1. adsorbed CH2CHCH2 on the Ni-terminated (100) surface of δ-Ni2Si (axis convention b < a < c): rev-vdW-DF2 shortest bond from adsorbate C to surface Ni 2.04 Å, longest C-H bond length within the adsorbate 1.10 Å, longest C-C bond length within the adsorbate 1.45 Å
2. CHCHO on Ni(111): rev-vdW-DF2 shortest bond from adsorbate C to surface Ni 1.97 Å, shortest bond from adsorbate O to surface Ni 1.92 Å, longest C-H bond length within the adsorbate 1.12 Å, C-C bond length within the adsorbate 1.42 Å, C-O bond length within the adsorbate 1.28 Å
3. CH3N(CH)CH3(ads) on NiAl(110) with Al/Ni termination: rev-vdW-DF2 shortest bond from adsorbate C to surface Ni 1.98 Å, shortest bond from adsorbate C to surface Al 2.02 Å, shortest bond from adsorbate N to surface Al 2.04 Å, longest C-N bond length within the adsorbate 1.50 Å
4. Mo(CO)6 adsorbed on a bare NiSi(010) slab, Pnma convention with the shortest lattice constant along b, molecular adsorption, coverage 0.89 nm⁻²: rev-vdW-DF2 (remark: the thin slab distorts; the surface is metastable, as it has a lower form; at best metastable, as a reacted form is lower in r2SCAN+rVV10; a bond of the surface opens) shortest bond from adsorbate C to surface Ni 1.86 Å